DFT results

## Co₃Fe₂Mn [P4/mmm]
DFT (r2SCAN) results
average Bader volume of Mn: 11.0 Å³
average Bader volume of Fe: 10.8 Å³
average Bader volume of Co: 12.2 Å³

## SrGe₃Cl₈ [Cm]
r²SCAN+SOC results
spin splitting of the valence band: 5 meV
spin-splitting energy ΔE (CB): 14 meV
conduction band spin splitting parameter αc: 0.33 eV Å